Relaxed structures from a DFT study of an O vacancy near the interface of Al2O3 on Ga-terminated GaSb(001)

They can include metastable forms and reference structures, such as a clean host or a free molecule. Learned potentials proposed many of the starting structures, and made any amorphous part.

A reaction's end (Al62Ga48H3O103Sb40, charge +1), relaxed in r2SCAN:
256
Lattice="12.2634 0 0 0 12.2634 0 -0.6517 0.1208 28.6474" pbc="T T T"
O 9.057 8.443 0.026
Ga 2.52 12.255 0.01
Ga 0.939 2.989 0.064
Ga 2.747 6.527 0.345
Ga 5.945 2.755 0.364
Ga 0.237 8.5 0.376
Ga 7.198 9.081 0.413
Ga 8.491 6.576 0.488
H 7.207 7.479 1.129
Sb 10.779 1.814 1.387
Sb 4.614 7.902 1.655
Sb 4.271 1.324 1.767
Sb 7.492 4.425 1.804
Sb 1.412 10.528 1.759
Sb 8.019 11.072 1.771
Sb 1.685 4.662 1.921
Sb 10.701 7.32 1.915
Ga 12.025 12.181 3.068
Ga 9.238 3.021 3.234
Ga 5.885 6.1 3.201
Ga 6.075 12.122 3.206
Ga 3.065 9.154 3.339
Ga 9.215 9.161 3.261
Ga 3.09 2.983 3.429
Ga -0.025 5.953 3.492
Sb 1.383 1.407 4.734
Sb 7.639 1.448 4.718
Sb 7.608 7.553 4.726
Sb 10.713 10.662 4.822
Sb 10.678 4.444 4.943
Sb 4.61 4.536 4.9
Sb 1.563 7.582 4.856
Sb 4.589 10.66 4.861
Ga 6.185 2.965 6.319
Ga 9.126 6.069 6.345
Ga 0.027 9.143 6.32
Ga 6.13 9.063 6.342
Ga 3.001 12.186 6.305
Ga 9.138 12.179 6.293
Ga -0.042 2.9 6.418
Ga 3.052 6.036 6.392
Sb 4.594 1.444 7.814
Sb 10.757 7.59 7.822
Sb 10.667 1.369 7.914
Sb 1.534 4.485 7.891
Sb 7.667 4.467 7.901
Sb 4.607 7.521 7.919
Sb 1.541 10.621 7.896
Sb 7.668 10.625 7.86
Ga 9.174 2.928 9.45
Ga 3.101 2.953 9.381
Ga 6.108 5.937 9.436
Ga 0.016 6.062 9.383
Ga 3.046 9.037 9.417
Ga 9.255 9.111 9.354
Ga 0.003 12.149 9.41
Ga 6.117 12.165 9.357
Sb 7.765 7.478 10.795
Sb 1.556 1.443 10.9
Sb 10.801 4.465 10.875
Sb 4.585 10.613 10.858
Sb 7.598 1.414 11.006
Sb 4.612 4.375 11.032
Sb 1.559 7.501 11.042
Sb 10.787 10.6 10.962
Ga 6.164 8.984 12.185
Ga 9.251 5.943 12.37
Ga 3.095 12.175 12.387
Ga 9.237 12.158 12.428
Ga 0.098 3.025 12.453
Ga 3.059 5.856 12.574
Ga 0.078 9.134 12.55
Ga 6.069 2.843 12.705
Sb 4.836 7.397 13.807
Sb 7.653 10.491 13.772
Sb 10.753 1.526 13.921
Sb 7.782 4.476 14.025
Sb 10.726 7.532 13.953
Sb 1.587 10.782 14.05
Sb 4.405 1.27 14.212
Sb 1.572 4.349 14.25
Ga 3.481 9.217 15.041
Ga 8.47 8.29 15.054
Ga 6.816 6.471 15.424
Ga 5.872 11.621 15.35
Ga 0.148 0.318 15.52
Ga -0.262 5.839 15.491
Ga 9.579 3.267 15.557
Ga 2.56 2.4 15.92
O 2.333 7.972 16.019
O 5.008 9.974 16.037
H 8.778 10.777 16.021
O 5.977 3.049 16.327
O 10.819 4.591 16.275
O 11.842 9.486 16.341
O 4.01 5.469 16.383
O 7.006 0.142 16.63
O 1.179 1.368 16.614
Al 0.809 8.403 16.822
O 9.018 10.533 16.939
O 8.747 2.371 16.967
Al 5.25 4.439 17.038
Al 3.267 6.834 17.047
Al 7.019 1.894 17.094
O 11.355 12.229 17.079
H 3.367 2.802 17.176
O 6.531 5.736 17.195
O 0.334 6.731 17.158
Al 10.823 10.578 17.179
Al 5.542 9.179 17.565
O 11.225 2.533 17.876
Al 11.475 4.23 17.881
O 4.133 8.207 17.886
Al 7.758 11.361 18.045
O 6.081 10.702 18.294
Al 0.059 1.081 18.366
O 1.472 8.988 18.387
Al 9.669 1.838 18.517
O 0.911 4.379 18.493
O 8.98 6.935 18.471
Al 7.357 6.476 18.565
O 6.322 1.867 18.734
O 4.569 3.974 18.672
O 2.639 6.396 18.711
O 6.562 8.127 18.692
O 8.475 0.466 18.812
O 3.951 0.518 18.946
Al 0.706 6.157 18.891
O 11.082 10.183 18.876
O 1.052 11.818 18.894
O 11.152 5.521 19.033
Al 4.655 2.197 19.137
Al 3.037 8.652 19.194
Al 0.549 10.221 19.239
O 1.446 1.858 19.409
O 8.697 2.841 19.64
Al 3.626 5.139 19.586
O 8.295 10.181 19.569
Al 5.012 11.395 19.558
Al 10.091 6.689 19.737
O 3.513 10.32 19.7
Al 2.366 0.362 19.76
O 10.922 1.154 19.779
Al 1.106 3.451 19.987
Al 7.53 1.403 20.112
O 7.277 5.491 20.073
Al 7.002 9.082 20.135
Al 9.92 9.972 20.14
O 0.612 7.053 20.377
O 10.037 8.3 20.575
O 6.001 0.256 20.713
O 2.549 4.265 20.671
O 4.686 6.048 20.685
O 4.107 2.256 20.835
O 5.756 10.111 20.76
Al 7.975 3.955 20.94
O 0.764 9.784 20.885
O 3.136 8.273 20.974
O -0.128 3.622 21.205
Al 10.261 1.854 21.312
O 6.809 2.664 21.269
O 2.585 11.848 21.416
O 8.779 0.777 21.474
O 10.273 6.109 21.521
Al 6.38 6.19 21.541
O 7.091 7.941 21.598
Al 3.221 10.134 21.599
Al 1.226 7.999 21.715
O 10.452 10.671 21.72
O 9.498 3.495 21.834
Al 5.447 1.845 21.931
Al 3.753 6.891 21.944
Al 10.864 4.546 21.988
Al 3 3.167 22.069
Al 6.115 11.315 22.087
O 1.713 1.906 22.223
Al 10.423 7.728 22.186
Al -0.131 10.23 22.336
O 7.281 4.957 22.452
O 7.732 10.56 22.547
Al 9.146 11.677 22.476
O 2.207 6.666 22.741
O -0.326 8.432 22.707
O 11.32 1.64 22.751
O 4.568 10.635 22.837
Al 1.924 0.328 22.87
O 2.058 9.387 22.875
O 5.129 6.591 23.017
O 6.08 0.64 23.134
Al 0.4 2.91 23.09
Al 7.619 8.844 23.116
O 4.448 2.852 23.161
O 1.921 3.995 23.302
O 0.451 11.625 23.309
O 9.204 8.031 23.44
O 11.559 4.35 23.569
Al 7.771 4.438 24.033
O 9.838 12.16 23.981
O 3.243 0.492 24.093
Al 11.553 0.518 24.201
Al 2.024 5.527 24.15
Al 4.193 11.275 24.429
Al 6.902 1.294 24.582
Al 3.966 2.058 24.646
O 8.022 2.735 24.581
O 9.137 5.365 24.593
Al 5.046 5.906 24.636
Al 1.89 9.129 24.587
O 6.849 9.05 24.667
O 0.486 1.836 24.776
Al 9.441 7.04 24.947
O 6.415 4.914 25.136
O 3.538 5.147 25.077
Al 11.284 5 25.19
O 2.959 10.337 25.214
O 7.594 12.106 25.192
O 2.276 7.578 25.331
O 0.756 5.604 25.355
O 0.344 9.134 25.445
O 5.423 1.642 25.547
O 11.029 6.814 25.577
Al 9.37 12.01 25.741
O 5.106 7.24 25.775
Al 6.968 10.481 25.829
O 5.322 11.314 25.794
O 11.252 11.834 25.834
O 2.972 2.661 25.915
Al 9.136 2.955 26.102
Al 0.469 7.301 26.069
O 10.685 3.706 26.189
O 8.57 7.855 26.165
Al 1.267 2.335 26.295
Al 6.732 7.806 26.324
Al -0.179 10.462 26.531
O 8.717 10.528 26.49
Al 3.55 7.495 26.599
O 9.166 1.275 26.693
Al 3.158 4.362 26.765
Al 5.149 0.484 26.925
Al 6.534 4.646 26.957
Al 2.988 10.497 26.991
O 7.857 3.483 27.247
O 6.388 9.316 27.177
O 1.39 3.851 27.287
Al 9.257 9.088 27.282
O 1.309 10.969 27.314
O 6.94 6.314 27.442
O 4.91 3.987 27.452
O 3.088 6.036 27.512
O 3.435 8.94 27.507
O 10.971 9.469 27.543
O 3.606 12.098 27.546
O 0.848 1.462 27.819
O 0.664 7.456 27.899
O 6.23 1.275 28.108
Ga 8.1 1.663 28.261

A reaction's end (Al62Ga48H3O103Sb40, charge +1), relaxed in r2SCAN:
256
Lattice="12.2634 0 0 0 12.2634 0 -0.6517 0.1208 28.6474" pbc="T T T"
Ga 0.934 3.005 0.031
O 9.082 8.462 0.025
Ga 2.512 12.252 0.002
Ga 2.761 6.54 0.336
Ga 5.94 2.763 0.361
Ga 0.244 8.496 0.37
Ga 7.236 9.105 0.389
Ga 8.483 6.586 0.489
H 7.168 7.513 1.069
Sb 10.75 1.848 1.404
Sb 4.575 7.946 1.671
Sb 4.236 1.352 1.757
Sb 7.44 4.462 1.818
Sb 1.365 10.555 1.762
Sb 7.973 11.102 1.778
Sb 1.64 4.691 1.897
Sb 10.672 7.355 1.923
Ga 11.966 12.21 3.068
Ga 9.183 3.054 3.24
Ga 5.816 6.137 3.212
Ga 6.015 12.144 3.209
Ga 3.002 9.174 3.348
Ga 9.162 9.196 3.272
Ga 3.029 3.012 3.414
Ga -0.072 5.968 3.494
Sb 1.311 1.453 4.734
Sb 7.566 1.49 4.72
Sb 7.531 7.603 4.734
Sb 10.637 10.719 4.836
Sb 4.518 4.585 4.905
Sb 1.486 7.621 4.866
Sb 4.51 10.703 4.87
Sb 10.608 4.487 4.952
Ga 6.104 3.021 6.308
Ga 9.052 6.129 6.344
Ga -0.053 9.193 6.318
Ga 2.921 12.241 6.308
Ga 9.059 12.242 6.316
Ga -0.12 2.941 6.431
Ga 2.957 6.08 6.417
Ga 6.042 9.109 6.356
Sb 4.5 1.523 7.807
Sb 10.672 7.657 7.824
Sb 1.42 4.544 7.924
Sb 7.567 4.544 7.889
Sb 4.488 7.59 7.946
Sb 1.434 10.692 7.896
Sb 7.574 10.685 7.868
Sb 10.57 1.449 7.954
Ga 6.013 12.242 9.338
Ga 3.002 3.015 9.396
Ga 5.997 5.997 9.437
Ga -0.114 6.123 9.416
Ga 2.905 9.114 9.439
Ga 9.18 9.187 9.356
Ga -0.099 12.206 9.436
Ga 9.074 3.052 9.468
Sb 7.672 7.547 10.771
Sb 4.454 10.718 10.835
Sb 1.452 1.512 10.917
Sb 7.495 1.507 10.974
Sb 10.633 4.61 10.966
Sb 10.676 10.67 11.005
Sb 4.503 4.45 11.051
Sb 1.384 7.597 11.082
Ga 6.163 9.178 12.078
Ga -0.023 3.118 12.428
Ga 2.968 12.231 12.428
Ga 9.152 12.304 12.418
Ga 9.051 6.1 12.498
Ga 2.932 5.965 12.554
Ga 5.943 2.87 12.694
Ga -0.145 9.16 12.674
Sb 4.708 7.668 13.638
Sb 7.474 10.722 13.7
Sb 10.683 1.62 13.936
Sb 7.615 4.505 14.071
Sb 1.454 10.815 14.081
Sb 4.279 1.345 14.244
Sb 1.406 4.485 14.211
Sb 10.395 7.68 14.209
Ga 3.4 9.34 15.106
Ga 6.025 6.145 15.369
Ga 5.736 11.698 15.399
Ga 0.08 0.372 15.525
Ga 11.838 5.926 15.545
Ga 8.536 9.184 15.497
Ga 9.498 3.326 15.585
Ga 2.439 2.533 15.869
O 2.388 7.912 16.014
O 4.88 10.08 16.092
O 5.98 2.938 16.345
O 10.761 4.593 16.333
O 4.311 5.519 16.258
H 7.126 8.546 16.319
O -0.338 9.469 16.369
O 7.001 0.096 16.62
O 1.165 1.395 16.6
Al 0.876 8.364 16.841
O 9.084 10.353 16.913
O 8.763 2.351 16.982
H 3.214 3.163 17.035
Al 3.382 6.806 17.011
Al 7.065 1.814 17.112
Al 5.339 4.305 17.14
O 11.35 12.207 17.092
O 6.576 5.636 17.238
O 0.334 6.72 17.179
Al 10.834 10.536 17.177
Al 5.731 9.079 17.442
O 4.245 8.167 17.836
O 11.259 2.489 17.876
Al 11.482 4.185 17.904
Al 7.868 11.26 17.947
O 6.198 10.593 18.266
Al 0.105 1.034 18.37
O 1.584 8.955 18.379
Al 9.726 1.756 18.497
O 0.929 4.309 18.487
O 9.038 6.884 18.461
O 2.731 6.23 18.581
Al 7.414 6.424 18.57
O 4.573 3.875 18.689
O 8.525 0.391 18.755
O 6.409 1.861 18.758
O 6.583 8.018 18.781
O 1.126 11.764 18.837
O 4.044 0.49 18.916
Al 0.766 6.091 18.869
O 11.15 10.151 18.877
O 11.207 5.479 19.065
Al 3.18 8.708 19.144
Al 4.749 2.124 19.205
Al 0.613 10.175 19.213
O 1.512 1.79 19.408
Al 5.129 11.343 19.506
Al 3.663 5.074 19.599
O 8.349 10.123 19.613
Al 2.449 0.281 19.715
O 8.802 2.746 19.675
Al 10.131 6.647 19.741
O 3.582 10.355 19.666
O 10.99 1.084 19.768
Al 1.144 3.381 19.982
Al 7.603 1.324 20.114
O 7.354 5.427 20.081
Al 7.042 9.036 20.143
Al 9.981 9.921 20.131
O 0.759 6.999 20.343
O 10.133 8.252 20.567
O 6.092 0.201 20.679
O 2.582 4.203 20.667
O 4.737 5.979 20.679
O 5.785 10.067 20.764
O 4.164 2.2 20.872
Al 8.037 3.901 20.948
O 3.251 8.266 20.919
O 0.825 9.745 20.864
O -0.093 3.57 21.199
Al 10.306 1.824 21.281
O 6.87 2.615 21.264
O 2.642 11.814 21.4
O 8.84 0.72 21.456
Al 6.445 6.148 21.536
O 10.333 6.075 21.535
O 7.149 7.9 21.617
Al 3.325 10.116 21.586
Al 1.306 7.98 21.679
O 10.507 10.618 21.722
O 9.545 3.46 21.855
Al 3.827 6.879 21.917
Al 5.507 1.849 21.97
Al 10.912 4.508 21.991
Al 3.038 3.135 22.08
Al 6.173 11.289 22.075
O 1.757 1.877 22.228
Al 10.492 7.697 22.19
Al -0.075 10.196 22.312
O 7.323 4.909 22.458
Al 9.202 11.63 22.468
O 7.777 10.53 22.556
O 11.363 1.598 22.733
O 2.284 6.649 22.712
O -0.245 8.393 22.691
Al 1.976 0.292 22.849
O 2.153 9.35 22.846
O 4.634 10.626 22.844
O 5.189 6.569 23.004
O 6.136 0.623 23.127
Al 0.438 2.871 23.089
Al 7.673 8.814 23.117
O 4.497 2.856 23.177
O 1.957 3.973 23.298
O 0.505 11.586 23.297
O 9.269 8.013 23.442
O 11.601 4.31 23.574
Al 7.817 4.417 24.041
O 9.876 12.129 23.976
O 3.29 0.482 24.079
Al 2.071 5.515 24.126
Al 11.595 0.485 24.184
Al 4.237 11.266 24.428
Al 6.943 1.28 24.586
O 8.065 2.718 24.593
O 9.184 5.344 24.602
Al 5.087 5.89 24.624
Al 1.936 9.118 24.56
Al 3.999 2.048 24.651
O 6.896 9.026 24.668
O 0.517 1.813 24.769
Al 9.486 7.022 24.95
O 6.457 4.902 25.135
O 3.575 5.137 25.069
Al 11.329 4.982 25.188
O 2.987 10.337 25.203
O 7.632 12.095 25.194
O 0.8 5.599 25.331
O 2.316 7.572 25.317
O 0.388 9.126 25.423
O 5.458 1.628 25.545
O 11.072 6.797 25.579
Al 9.409 11.999 25.739
O 5.141 7.226 25.763
Al 7.005 10.471 25.821
O 5.357 11.305 25.799
O 11.291 11.821 25.828
O 3 2.647 25.916
Al 9.178 2.943 26.116
Al 0.51 7.296 26.053
O 10.732 3.694 26.206
O 8.61 7.835 26.167
Al 1.291 2.326 26.286
Al 6.767 7.797 26.306
Al -0.142 10.445 26.516
O 8.752 10.516 26.483
Al 3.586 7.487 26.587
O 9.196 1.261 26.705
Al 3.182 4.362 26.755
Al 5.172 0.477 26.928
Al 6.564 4.639 26.954
Al 3.018 10.493 26.982
O 6.421 9.306 27.161
O 7.889 3.478 27.252
O 1.414 3.848 27.27
Al 9.288 9.077 27.273
O 1.337 10.956 27.315
O 4.933 3.986 27.44
O 6.97 6.308 27.435
O 3.111 6.035 27.509
O 3.477 8.936 27.489
O 11.001 9.454 27.523
O 3.627 12.096 27.542
O 0.845 1.464 27.808
O 0.684 7.462 27.889
O 6.236 1.286 28.116
Ga 8.109 1.663 28.263

A reaction's end (Al62Ga48H3O103Sb40, charge +1), relaxed in r2SCAN:
256
Lattice="12.2634 0 0 0 12.2634 0 -0.6517 0.1208 28.6474" pbc="T T T"
Ga 0.911 3 0.018
O 9.067 8.466 0.039
Ga 2.498 12.245 -0.003
Ga 2.762 6.537 0.34
Ga 5.927 2.754 0.376
Ga 0.245 8.491 0.369
Ga 7.214 9.099 0.412
Ga 8.483 6.586 0.518
H 7.174 7.51 1.107
Sb 10.743 1.856 1.413
Sb 4.57 7.956 1.666
Sb 4.212 1.355 1.758
Sb 7.423 4.462 1.828
Sb 1.347 10.562 1.758
Sb 7.956 11.117 1.768
Sb 1.619 4.694 1.884
Sb 10.668 7.37 1.932
Ga 11.955 12.225 3.072
Ga 9.172 3.066 3.246
Ga 5.806 6.154 3.215
Ga 6.002 12.163 3.206
Ga 2.995 9.193 3.339
Ga 9.152 9.218 3.273
Ga 3.009 3.027 3.411
Ga -0.077 5.979 3.495
Sb 1.29 1.476 4.735
Sb 7.544 1.512 4.716
Sb 7.512 7.631 4.734
Sb 10.617 10.745 4.836
Sb 4.494 4.609 4.897
Sb 1.471 7.646 4.856
Sb 4.49 10.729 4.862
Sb 10.59 4.51 4.951
Ga 6.082 3.05 6.3
Ga 9.032 6.152 6.343
Ga -0.073 9.215 6.309
Ga 2.9 12.264 6.305
Ga 9.033 12.269 6.313
Ga -0.143 2.966 6.432
Ga 2.939 6.111 6.41
Ga 6.017 9.145 6.354
Sb 4.474 1.558 7.796
Sb 10.643 7.69 7.816
Sb 10.536 1.481 7.947
Sb 1.395 4.582 7.912
Sb 7.54 4.572 7.885
Sb 4.461 7.629 7.937
Sb 1.405 10.72 7.885
Sb 7.539 10.729 7.869
Ga 9.139 9.219 9.342
Ga 5.985 12.299 9.347
Ga 2.977 3.055 9.381
Ga 5.98 6.048 9.422
Ga -0.141 6.158 9.407
Ga 2.873 9.149 9.434
Ga -0.137 12.232 9.419
Ga 9.039 3.075 9.473
Sb 7.638 7.594 10.771
Sb 4.418 10.764 10.817
Sb 1.404 1.559 10.883
Sb 7.459 1.561 11.009
Sb 4.475 4.511 11.02
Sb 10.599 4.647 10.951
Sb 10.627 10.706 10.983
Sb 1.339 7.638 11.076
Ga 6.109 9.223 12.073
Ga -0.068 3.15 12.414
Ga 2.916 12.283 12.385
Ga 9.101 12.312 12.431
Ga 2.897 6.003 12.532
Ga 9.057 6.163 12.489
Ga 5.931 3.008 12.704
Ga -0.23 9.182 12.659
Sb 4.688 7.664 13.617
Sb 7.496 10.668 13.727
Sb 10.637 1.654 13.928
Sb 1.364 10.869 14.016
Sb 7.605 4.655 14.115
Sb 4.225 1.457 14.158
Sb 1.364 4.526 14.184
Sb 10.314 7.747 14.242
Ga 3.311 9.389 14.945
Ga 5.721 11.844 15.214
Ga 0.027 0.401 15.521
Ga 11.804 5.978 15.518
Ga 6.23 6.465 15.528
Ga 9.476 3.384 15.572
Ga 8.217 8.971 15.648
Ga 2.392 2.57 15.839
O 4.735 10.275 15.926
O 2.435 7.989 16.028
O 5.958 2.957 16.302
O 10.788 4.604 16.327
O 4.408 5.648 16.263
O -0.334 9.479 16.389
O 6.961 0.175 16.534
O 1.148 1.403 16.588
Al 0.899 8.386 16.836
O 9.027 10.314 16.923
O 8.764 2.393 16.989
H 3.203 3.227 16.969
Al 3.462 6.9 16.999
Al 7.057 1.876 17.086
Al 5.33 4.339 17.075
Al 5.638 9.28 17.094
O 11.312 12.202 17.09
O 0.367 6.735 17.161
Al 10.787 10.519 17.168
O 6.644 5.548 17.324
O 4.385 8.245 17.841
Al 7.816 11.35 17.763
O 11.282 2.493 17.894
Al 11.552 4.179 17.87
O 6.211 10.573 18.183
Al 0.111 1.021 18.37
O 1.619 8.956 18.379
Al 9.739 1.739 18.478
O 1.013 4.317 18.452
O 9.114 6.776 18.505
H 7.758 8.219 18.45
O 4.571 3.88 18.641
Al 7.539 6.17 18.65
O 2.805 6.32 18.579
O 8.52 0.361 18.709
O 6.425 1.872 18.746
Al 0.825 6.101 18.836
O 1.133 11.755 18.822
O 4.067 0.489 18.903
O 6.906 7.943 18.864
O 11.145 10.137 18.873
O 11.29 5.446 19.062
Al 3.225 8.713 19.13
Al 4.76 2.133 19.181
Al 0.615 10.165 19.196
O 1.532 1.781 19.405
Al 5.149 11.318 19.469
Al 3.702 5.091 19.57
Al 2.468 0.26 19.696
O 10.999 1.043 19.749
O 8.831 2.691 19.704
O 8.364 10.055 19.748
O 3.584 10.371 19.652
Al 10.257 6.619 19.773
Al 1.183 3.387 19.961
Al 7.612 1.274 20.096
O 7.394 5.327 20.175
Al 10.013 9.896 20.16
O 0.775 6.994 20.322
Al 7.085 9.023 20.313
O 6.122 0.146 20.645
O 2.624 4.219 20.649
O 10.2 8.218 20.581
O 4.788 5.989 20.661
O 5.758 10.023 20.747
O 4.196 2.209 20.859
O 3.284 8.266 20.91
O 0.827 9.73 20.851
Al 8.072 3.822 21.014
O -0.043 3.57 21.195
Al 10.315 1.774 21.261
O 6.897 2.552 21.278
O 8.855 0.663 21.435
O 2.651 11.806 21.393
O 10.382 6.045 21.557
Al 6.456 6.08 21.608
Al 3.336 10.111 21.575
O 7.143 7.846 21.71
Al 1.322 7.968 21.664
O 10.53 10.581 21.757
O 9.588 3.413 21.875
Al 3.848 6.866 21.906
Al 5.51 1.842 21.98
Al 10.948 4.469 22.001
Al 3.057 3.14 22.069
Al 6.173 11.27 22.067
O 1.79 1.871 22.227
Al 10.52 7.672 22.218
Al -0.041 10.172 22.321
O 7.328 4.836 22.518
Al 9.207 11.589 22.47
O 7.768 10.489 22.567
O 11.394 1.564 22.704
O 2.303 6.642 22.696
O -0.211 8.366 22.701
Al 1.987 0.282 22.843
O 2.157 9.346 22.834
O 4.643 10.61 22.841
O 5.183 6.498 23.015
O 6.139 0.6 23.116
Al 0.464 2.849 23.082
O 4.507 2.846 23.178
Al 7.695 8.788 23.183
O 1.975 3.973 23.286
O 0.524 11.569 23.302
O 9.294 7.987 23.472
O 11.615 4.268 23.59
O 9.869 12.129 23.972
O 3.302 0.468 24.073
Al 7.824 4.385 24.106
Al 2.084 5.512 24.122
Al 11.6 0.466 24.171
Al 4.242 11.252 24.427
Al 6.944 1.255 24.588
Al 3.998 2.037 24.65
O 8.076 2.684 24.625
O 9.198 5.316 24.634
Al 1.941 9.102 24.551
Al 5.091 5.857 24.652
O 6.895 9.007 24.706
O 0.526 1.794 24.758
Al 9.496 6.993 24.986
O 3.575 5.114 25.08
O 6.462 4.881 25.177
Al 11.342 4.95 25.202
O 2.988 10.324 25.194
O 7.63 12.07 25.195
O 0.808 5.588 25.321
O 2.326 7.552 25.301
O 0.394 9.106 25.418
O 5.459 1.612 25.539
O 11.08 6.766 25.608
Al 9.408 11.981 25.74
O 5.145 7.208 25.772
Al 6.998 10.459 25.848
O 5.352 11.293 25.806
O 11.289 11.8 25.815
O 3 2.628 25.92
Al 0.517 7.279 26.055
Al 9.188 2.91 26.156
O 10.747 3.661 26.227
O 8.61 7.815 26.188
Al 1.288 2.31 26.282
Al 6.764 7.782 26.336
Al -0.143 10.427 26.509
O 8.749 10.501 26.491
Al 3.585 7.474 26.586
O 9.194 1.227 26.731
Al 3.176 4.347 26.763
Al 5.16 0.472 26.93
Al 6.567 4.624 26.997
Al 3.012 10.485 26.976
O 6.408 9.294 27.181
O 7.895 3.461 27.277
O 1.409 3.836 27.262
Al 9.284 9.067 27.29
O 1.331 10.945 27.307
O 4.926 3.974 27.453
O 3.105 6.026 27.51
O 6.964 6.3 27.464
O 3.467 8.926 27.479
O 11 9.44 27.517
O 3.614 12.089 27.538
O 0.829 1.455 27.801
O 0.689 7.458 27.888
O 6.221 1.279 28.119
Ga 8.098 1.621 28.292
